| Formula | Space group | Method | Remark | Result |
|---|---|---|---|---|
| CuAuSn3 | P-1 | DFT (r2SCAN) | - | per-atom electron population of the occupied Sn(5p) states 2.5; mean energy of the filled tin 5p states measured from the Fermi level -3.48 eV |
| tetragonal Ca2RhPt3Ge4 (calcium rhodium platinum germanide) | P-4m2, tetragonal | DFT (r2SCAN) | - | elastic constant C11 168 GPa; elastic constant C12 90.3 GPa; elastic constant C13 108 GPa; elastic constant C33 188 GPa; elastic constant C44 50.9 GPa; elastic constant C66 49.7 GPa |
| orthorhombic Lu-Ni-Sn compound LuNiSn4 | Cmmm, orthorhombic | DFT (r2SCAN) | - | ρλ along the worst axis 51.6 ×10⁻¹⁶ Ω m² |
| Sc2ZrB6 | P6/mmm | DFT (r2SCAN) | metallic, and in good metals electrons carry most of the heat | B/G 0.98; longitudinal wave velocity 10.6 km s⁻¹; v_t 6.96 km s⁻¹; mean acoustic wave velocity 7.62 km s⁻¹; Debye temperature 1049 K; theoretical minimum κ_L 2.9 W m-1 K-1 |
| orthorhombic RbInTe (rubidium indium telluride) | Cmcm, orthorhombic | r²SCAN+rVV10 | - | average net Bader charge per Rb atom 0.76 e; average net Bader charge per In atom 0.30 e; average net Bader charge per Te atom -1.06 e |
| orthorhombic Sr2AgF6 (strontium silver fluoride) | Cmce, orthorhombic | DFT (r2SCAN) | - | average volume of silver atoms by Bader partitioning 16.5 Å3; average volume of strontium atoms by Bader partitioning 16.3 Å3; average volume of fluorine atoms by Bader partitioning 15.2 Å3 |
| hexagonal Zr-Co-Zn compound Zr3Co2Zn3 | P-62m, hexagonal | DFT (r2SCAN) | - | elastic shear modulus 39.6 GPa; Young modulus 107 GPa; lateral contraction ratio ν 0.35; density ρ 7.33 g/cc; bulk modulus under hydrostatic loading 115 GPa; universal anisotropic index 0.59 |
| orthorhombic K-Na-Hg compound K3Na4Hg4 | Immm, orthorhombic | DFT (r2SCAN) | - | bare intraband plasma frequency ħω_p 2.50 eV; minimum Drude plasma frequency over polarization directions 1.76 eV; lowest-energy plasmon 3.55 eV; extent of the optically clear region above the plasmon energy 0.23 eV; −ε′/ε″ (633 nm) 1.6; solar energy absorption of an opaque layer 28 % |
| tetragonal Sr5Ga2Sb (strontium gallium antimonide) | I4/mcm, tetragonal | DFT (r2SCAN) | - | electric field gradient V_zz at Ga 4.16 ×10²¹ V/m²; quadrupole asymmetry parameter for gallium 0.65; absolute value of eQV_zz/h at the gallium nucleus 17.2 MHz; maximum gallium nuclear quadrupole resonance (NQR) frequency 9.18 MHz; electric field gradient V_zz at Sb 3.03 ×10²¹ V/m²; quadrupole asymmetry parameter for antimony 0.00 |
| Ba3NiO5 | I4/mcm | DFT (r2SCAN) | - | asymptotic Curie temperature 82 K |
| orthorhombic MnFeO(BO3) | Pnma, orthorhombic | hybrid DFT (HSE06) | - | magnitude of the largest Mn magnetic moment within atomic spheres 4.15 μ_B; magnitude of the largest Fe magnetic moment within atomic spheres 4.03 μ_B; magnitude of the largest O magnetic moment within atomic spheres 0.33 μ_B |
| rhombohedral Y-Sc compound YSc2 | R-3m, rhombohedral | DFT (r2SCAN) | - | ρλ along the worst axis 71.4 ×10⁻¹⁶ Ω m² |